Task: estimate the r2SCAN+rVV10 result for Ga/Ta co-substituted anatase TiO2 with 1 Ga and 1 Ta on the Ti sublattice per 16 f.u. (lowest arrangement found, stress-free, space group Pmm2) (remark: not checked against measurements).
Answer: average Ti bond length 1.946 Å, shortest Ti bond length 1.889 Å, effective number of neighbours coordinating titanium 5.9, maximum Ti displacement from the ideal position 0.08 Å, average Ga bond length 1.967 Å and shortest Ga bond length 1.938 Å

Task: estimate the r2SCAN+rVV10//rev-vdW-DF2 result for the reaction Ru(EtCp)* → Ru(cyclo[C(CHCH3)CHCHCHCH])* + H* on Ru/Si-terminated CsCl-type RuSi(110) (remark: this method puts whole depositions too far uphill).
Answer: reaction energy with each species adsorbed separately 0.53 eV

Q: What does HISS give for a-Al2O3/a-SiO2 interface with a nearby oxygen vacancy (0.5 Å into the amorphous SiO2 from interface 1, at a site bonded to 1 Al + 1 Si) (remark: one site in one model; shallow levels aren't counted)?
A: The equilibrium trap charge state with E_F at E_v of a-Al2O3 is 2 e and the stable charge state with the Fermi level at the conduction band minimum of a-Al2O3 is 0.00 e.

Q: What does DFT-r2SCAN give for ZrO2 with the antipolar Pbca structure (clamped to the polar phase's (001) plane at +2% biaxial strain, in its own lowest orientation) (remark: not checked against measurements)?
A: The shortest pseudocubic lattice parameter is 4.964 Å, the length of the middle pseudocubic axis is 5.173 Å and the length of the longest pseudocubic cell edge is 5.392 Å.

Task: estimate the HSE06 on r2SCAN geometries result for a Zn atom (neighbours O at 1.96, 2.03 and 2.08 Å; H at 1.68 Å; nearest metal Zn at 2.81 Å; 1.68 Å from the defect) at an O vacancy holding two H (charge +2; as one H on metal and a hydroxyl; the missing O was bonded to 4 Zn; nearest metals Zn at 2.1 Å, Zn at 2.2 Å, Zn at 2.3 Å, Zn at 2.8 Å and Zn at 3.7 Å) in amorphous GaZnO_x (Ga/Zn = 1/5) (remark: such values missed their lab check; a learned potential made the glass; the sign means little, as η is near 1).
Answer: ⁶⁷Zn quadrupole coupling constant (C_Q) -13.7 MHz and asymmetry parameter of the nuclear quadrupole interaction 0.88

Q: What does DFT-PBEsol give for a Ga interstitial in theta-Al2O3 (in the lowest form on its migration path) (remark: a rival form or path lies close; not checked against measurements)?
A: The Ω_rel for q = +1 with E_F at the valence-band maximum is 22.0 Å3 and the defect relaxation volume in charge state +1 at E_F = E_CBM is 29.2 Å3.

Task: estimate the ωB97M-V//ωB97X-D3(BJ) result for gaseous PtOBr⁻ (triplet, anion of: bromooxoplatinum) (remark: the singlet is spin-contaminated, so the true gap is probably about twice this).
Answer: triplet-to-singlet electronic energy change 0.35 eV

Q: What does r2SCAN-D4/SMD//B3LYP-D4 give for the aqueous reaction Si(NH2)4 + H3PO4 → NH3 + Si(NH2)3(OP(O)(OH)2) (undissociated molecules at 1 mol/L in pure water, no explicit solvent) (remark: checked against only a few measurements)?
A: The reaction Gibbs energy Δ_rG at 25 °C is -91.3 kJ mol⁻¹.

Q: What does r2SCAN-D4//ωB97X-D3(BJ) give for the gas-phase dissociative ionization e⁻ + RuMe(CO)2 → Ru(CO)2⁺ + CH3 + 2 e⁻ (remark: not checked against measurements)?
A: The thermochemical threshold at 0 K is 9.74 eV.

Task: estimate the B2GP-PLYP-D3(BJ)//ωB97X-D3(BJ) result for the gas-phase dissociative electron attachment e⁻ + CdS → Cd + S⁻ (remark: not checked against measurements).
Answer: thermochemical threshold at 0 K -1.01 eV

Q: What does ωB97M-V/C-PCM//B3LYP-D4 with no outer waters and a literature proton hydration energy give for the aqueous equilibrium [Ga(C6H6O7)(H2O)4]⁺ ⇌ [Ga(C6H5O7)(H2O)3] + H2O + H⁺ (ligand, in any protonation state: citrate) (remark: the same calculation in ωB97M-V/SMD missed its lab check)?
A: The pK_a at 25 °C is -3.4.

Task: estimate the r2SCAN-D4/SMD//B3LYP-D4 with 12 explicit outer waters result for the aqueous half-reaction [Ru(C2H7NO)(H2O)4]³⁺ + e⁻ ⇌ [Ru(C2H7NO)(H2O)4]²⁺ (ligand, in any protonation state: ethanolamine) (remark: the method's mean absolute error on like measurements is 0.30 V).
Answer: standard reduction potential E° versus the standard hydrogen electrode -0.29 V

Task: estimate the LAK on r2SCAN geometries result for a Ga atom (neighbours O at 1.76, 1.79 and 1.81 Å; nearest metal Zn at 3.10 Å; 2.25 Å from the defect) at an O vacancy (charge +2; the missing O was bonded to 1 In and 2 Ga; nearest metals Ga at 2.2 Å, In at 2.5 Å, Ga at 2.7 Å, Ga at 3.2 Å and In at 3.7 Å) in amorphous phase of InGaZnO4 (3 K/ps quench) (remark: such values missed their lab check; a learned potential made the glass; includes a lasting rearrangement of the glass).
Answer: C_Q (e²qQ/h) of ⁷¹Ga 63.3 MHz and asymmetry parameter of the nuclear quadrupole interaction 0.36

Q: What does DFT-r2SCAN give for the 90 O atoms in amorphous In-Ga-Zn-O (In:Ga:Zn = 1:1:2) (defect-free, quenched sample 5) (remark: such values missed their lab check; a learned potential made the glass)?
A: The site-averaged absolute value of C_Q for ¹⁷O (all O sites) is 3.67 MHz, the magnitude of the ¹⁷O quadrupole coupling constant C_Q averaged over the 42 atoms with 3 metal nearest neighbors is 4.86 MHz and the magnitude of the ¹⁷O quadrupole coupling constant C_Q averaged over the 48 atoms with 4 metal nearest neighbors is 2.62 MHz.

Q: What does PBE0-D3(BJ) give for the gas-phase reaction CH3CH(CH3)CHC(CH3)CH3 → Hdmpd + H2 (Hdmpd: 2,4-dimethyl-1,3-pentadiene)?
A: The abs(ν_imag) at the TS is 1073 cm^-1, the shortest C-H distance in the transition state (breaking bond) is 1.638 Å, the longest C-H distance in the transition state (breaking bond) is 1.646 Å and the hydrogen–hydrogen distance in the transition state (bond being made) is 0.901 Å.

Task: estimate the transition-state theory on rev-vdW-DF2//r2SCAN+rVV10 result for the reaction [C4H9O3P]H* + Hf(NEtMe)4 → [C4H9O3P]Hf(NEtMe)3* + HNEtMe (Hf(NEtMe)4 = tetrakis(ethylmethylamido)hafnium) at a full inhibitor layer of butylphosphonic acid (bound by BuPO3H2 + OH* → PC4H10O3* + H2O; 3.4 per nm²) on amorphous SiO2 with 4.1 OH per nm² (1.45 nm² cell, gas at 10 Pa) (remark: not checked against measurements; a chelated product may be lower; from a constrained structure, not a true saddle; one patch of a glass that a learned potential made; the slab has a lower form; the top may be a constrained point on the way into the layer; with estimated vibrations).
Answer: log10(k_rev/s⁻¹) at 250 °C -2.0

Q: What does DFT-r2SCAN give for an O atom (of a hydroxyl; neighbours Ga at 1.92 Å (which has 5 O), In at 2.14 Å (6 O), In at 2.25 Å (6 O); H at 1.021 Å; 1.02 Å from the defect) at interstitial H (charge +1; as a hydroxyl; nearest metals Ga at 2.4 Å, In at 2.5 Å, Ga at 2.5 Å, In at 2.5 Å and In at 2.6 Å) in amorphous InGaO_x (In/Ga = 3/1) (remark: such values missed their lab check; a learned potential made the glass; the structure isn't a minimum in HSE06)?
A: The ¹⁷O C_Q is -3.79 MHz and the asymmetry parameter of the nuclear quadrupole interaction is 0.16.

Task: estimate the LC-ωPBE result for a Si dangling bond (backed by two Si and one Ge, a model of the Pb1 centre) near the interface of SiO2 on strained Si0.75Ge0.25(001), lattice-matched in-plane to Si (1.0 Å into the Si0.75Ge0.25 from interface 1, total charge 0, reaction: Si• + HCl → Si-Cl + H) (remark: one path at one site in one model; not checked against measurements).
Answer: energy change of the reaction (products minus reactants) 1.21 eV

Task: estimate the RPBE//rev-vdW-DF2 result for Ta(HCl)(NH2)Cl2 adsorbed on (10-11)-oriented ε-TaN terminated by nitrogen atoms (remark: the same calculation in rev-vdW-DF2 missed its lab check; some starts fell apart, so it may be short-lived).
Answer: formation energy relative to Ta(s), HCl(g), NH3(g) and H2(g) -3.65 eV

Q: What does r2SCAN with HSE06 band edges give for Ce on Si's site in beta-Si3N4 [P63/m] (remark: less sure for a partly filled d or f shell; the carriers may be the host's own; a charge may not be stable; the host's gap may be too narrow; not checked against measurements)?
A: The (+1/0) CTL above the VBM is 0.68 eV and the (+1/0) CTL below the CBM is 5.09 eV.

Q: What does a collision-limit estimate on r2SCAN-D4//PBE0-D3(BJ) give for the gas-phase reaction PI → P + I (remark: not checked against measurements)?
A: The maximum possible log10 k∞ at 200 °C, k∞ in s⁻¹ is -10.5, the maximum possible log10 k∞ at 300 °C, k∞ in s⁻¹ is -6.1 and the maximum possible log10 k∞ at 400 °C, k∞ in s⁻¹ is -3.1.

Task: estimate the r2SCAN+rVV10//rev-vdW-DF2 result for the reaction acac* → CH3CCHC(CH3)O* + O* on Si-terminated CoSi2(111) (acac: acetylacetonate) (remark: not checked against measurements).
Answer: reaction energy with each species adsorbed separately -0.12 eV

Task: estimate the B2GP-PLYP-D3(BJ)//ωB97X-D3(BJ) result for the gas-phase dissociation Ir(EtCp)2 → Ir(EtCp) + EtCp (remark: not checked against measurements).
Answer: dissociation energy at 0 K 4.94 eV

Task: estimate the ωB97M-V//ωB97X-D3(BJ) result for the gas-phase dissociative electron attachment e⁻ + GeH(OMe)3 → GeH(OMe)2 + OCH3⁻ (remark: not checked against measurements).
Answer: thermochemical threshold at 0 K 2.36 eV